Simulation summary

BaUSb3 in I4/mmm was studied in DFT (PBE), where its magnetic moment equals 0.0 μB per atom.
Mn(NH3)2I2 in Pbam, #55 was studied in r2SCAN with spin-orbit coupling in second variation, where its orbital moment of the most magnetic atom in r2SCAN equals 0.011 μB.
Within r2SCAN+rVV10, K2ThI6 in P-31m, #162 is found to have a formation energy of -1.5 eV per atom.
Within r2SCAN meta-GGA, BeZr2N3F in P2_1, #4 is found to have a density of 5.23 g/cm³ and a cohesive energy of 6.34 eV/atom.
Within r2SCAN+rVV10, β-ReCl4 is found to have a density of 4.59 g/cm³, an energy above competing phases of -16 meV/atom and a cohesive energy of 3.55 eV/atom.
Within r2SCAN+rVV10, CaCd2ZnPo4 in I-42m is found to have a magnetic moment of 0.0 μB per atom.
Y3AgSiS7 in P6_3, #173 was studied in HSE06 hybrid DFT, where its formation energy equals -1.7 eV per atom.
KLaRe2O6 in Pmma, #51 was studied in r2SCAN meta-GGA, where its magnetic moment equals 0.0 μB per atom.
Within r2SCAN meta-GGA, KPtTaTe3 in Cmcm, #63 is found to have a magnetic moment of 0.0 μB per atom.
Within PBEsol+U+V (U and V by linear response), GaCrV2O6 in R3, #146 (element: V) is found to have a largest moment of an atom by PBEsol+U+V of 2.44 μB.
Within r2SCAN meta-GGA, MgSO4 in P3121 is found to have an electronic permittivity by r2SCAN of 2.18.
Sr3Ir4Ga4 in I-43m, #217 was studied in r2SCAN meta-GGA, where its magnetic moment equals 0.0 μB per atom.
Within r2SCAN meta-GGA, TaZnAl in P4_122, #91 is found to have a shear modulus of 126 GPa and a Young's modulus of 303 GPa.
Within r2SCAN+U, RbNi(SO4)2 in P-3, #147 is found to have a formation energy of -1.6 eV per atom.
FeCrVO7 in P1, #1 (element: Li) was studied in r2SCAN+U, where its mean binding energy of Li in the voids equals 3.75 eV per atom, its mean voltage on filling with Li equals 3.75 V, its swelling on filling with Li equals -3.9 %, its Li atoms taken up per formula unit equals 1 and its energy above rivals once filled with Li equals 47 meV per atom.
Within r2SCAN with spin-orbit coupling, Li7Sn3Te3I7 in P4/mmm, #123 is found to have a spin splitting at the valence edge in r2SCAN of 0.000 meV, a Rashba coefficient of the valence edge in r2SCAN of 0.00 eV Å, a spin splitting at the conduction edge in r2SCAN of 0.000 meV, a Rashba coefficient of the conduction edge in r2SCAN of 0.00 eV Å and a valley splitting of the valence edge in r2SCAN of 0.000 meV.